{"formula": "clean Mo(110) surface", "case": "inhibitor layer of pinacolborane (bound by HBpin → BC6H12O2* + ½ H2), 1.54 nm² periodic slab, molecular surface concentration 0.7 nm⁻²", "xc": "r2SCAN+rVV10", "remark": "this form may be reached only by further steps", "average B-Mo bond length to the surface [Å]": 2.36, "average O-Mo bond length to the surface [Å]": 2.21, "average C-Mo bond length to the surface [Å]": 2.38, "mean charge of a molecule's largest adsorbed fragment from Bader analysis [e]": -1.16, "Δμ_z of the cell relative to the uninhibited surface, with z along the outward normal and positive meaning positive end outward [e Å]": 0.76}